Calculated properties

At the rev-vdW-DF2 level, SiHBr₃·H₂O (space group P1) shows a magnetization M of 0.00 μ_B/atom.